First-principles data

| crystal | symmetry | case | functional | remark | calculated band gap [eV] | observed |
|---|---|---|---|---|---|---|
| alpha-quartz SiO₂ | - | +1% biaxial strain in the (0001) plane | r²SCAN+D4 | - | 6.53 | unstrained SiO2 (quartz, P3121): band gap = 9.0 eV (approximate) |
| cubic BaCl₂ | Fm3̄m | - | HSE | - | 6.75 | - |
| monoclinic C2 Hg1 N2 S2 | C2/m | at 2 GPa | DD-RSH-CAM | - | 4.46 | - |
| Mg2ZnO3 | Cc | +2.4% biaxial strain in the (001) plane, other dimensions held | HSE | - | 3.88 | - |
| tetragonal Ge1 S2 | I4̄2d | - | GGA-PBEsol | - | 2.36 | Ge1 S2 (phase not stated): band gap = 3.4 eV |
| hexagonal Cu1 Ge2 La2 Pd1 | P6̄m2 | on the lattice of La2NiCuGe2 | LAK | - | 0.00 | - |
| trigonal Al6 P1 Sb5 | P3m1 | - | r²SCAN | - | 0.54 | - |
| tetragonal ordered Sc₀.₅Al₀.₅N | P4̄m2 | at 4 GPa | r²SCANh | - | 3.20 | - |
| trigonal Se | - | -3% biaxial strain in the (10-10) plane, other dimensions held | rev-vdW-DF2 | doubtful: two programs disagree under rev-vdW-DF2 | 0.45 | unstrained Se (hexagonal, P3121): band gap = 1.74 eV (300 K, direct) |
| cubic Co1 In1 Ru1 Sc1 | F4̄3m | - | rSCAN | - | 0.00 | - |
| triclinic ordered Zn₀.₅Cd₀.₅SbP | P1 | - | r²SCAN | - | 0.23 | - |
| hexagonal Ag3 Ga2 Sr1 | P6/mmm | on the lattice of SrPt3Ga2 | r²SCAN | - | 0.00 | - |
| tetragonal Ga1 Na1 O4 Pb1 | I4̄ | on the lattice of NaGaGeO4 | DD-r²SCANH | - | 4.05 | - |
| cubic Au1 Hf1 In1 | F4̄3m | -1% biaxial strain in the (001) plane | r²SCAN | - | 0.47 | - |
| monoclinic ordered AgInTe₁.₅Se₀.₅ | C2 | - | HISS+SOC | - | 1.15 | - |
| cubic Cs2 F6 Hg1 Na1 | Fm3̄m | at 4 GPa | optPBE-vdW | doubtful: a missing or small moment may come from starting with too little spin, or none | 0.00 | - |